Nb2PN (P63/mmc) by PBEsol → lattice constant a 3.237 Å, c-axis lattice parameter 11.52 Å, ρ 7.329 g cm⁻³, average distance from each atom to its closest neighbor 2.278 Å, N–neighbour distance averaged over the 6 closest atoms 2.182 Å
Ni₄AlGaSi₂Ge₄ (P1, triclinic), 1/1 superlattice by r2SCAN → Ga–neighbour distance averaged over the 10 closest atoms 2.638 Å
Au2Zn3Cu3 (Pmmm), 1 + 1 superlattice by r2SCAN → Zn–neighbour distance averaged over the 12 closest atoms 2.704 Å
LiIn₂AsS₂ (I4̄m2, tetragonal) by PBEsol → harmonic average of the effective mass of holes over crystal directions 0.259 mₑ, median energy of optical excitations 4.454 eV
Ta4V2FeRu (P4/mmm), 1 + 1 superlattice by r2SCAN → magnetic moment per atom 0.04 μB/atom
Ba₂La₂Cu₂Se₃S₃ (P1̄, triclinic), 2/2 superlattice by HSE06 → volume per atom 27.8 Å³ per atom
HfRh₂AsP (P3m1, trigonal), 3/3 superlattice by r2SCAN → volume per atom 16.3 Å³ per atom
Ca₂In₂S₅, sheet, parallel-stacked bilayer, S on top of S by HSE06+D3 → calculated minimum vertical band gap 1.858 eV, bilayer binding energy 0.122 J m-2